First-principles data

SiSe₂ [I4/mcm] was studied in MS1 (remark: doubtful: it includes the strain energy of another functional's geometry), where its energy relative to the I4̄2d phase equals -18.74 meV atom⁻¹.
AgAlS2 [R3m] was studied in DFT-r2SCAN, where its energy relative to the I4̄2d phase equals 89.38 meV atom⁻¹.
Within DFT (LDA), SiS₂ [Pna2₁] is found to have an energy relative to the I4̄2d phase of 23.48 meV atom⁻¹.
ZnGeAs₂ [R3m] was studied in PET-MAD-S 1.6 (machine-learned potential), where its energy relative to the I4̄2d phase equals 55.04 meV atom⁻¹.
AgInTe₂ [P4̄m2] was studied in PET-MAD-S 1.6 (machine-learned potential), where its energy relative to the I4̄2d phase equals 5.86 meV atom⁻¹.
Within vdW-DF2, Hg₂SSe [P4̄m2] is found to have an energy relative to the I4̄2d phase of 1.79 meV atom⁻¹.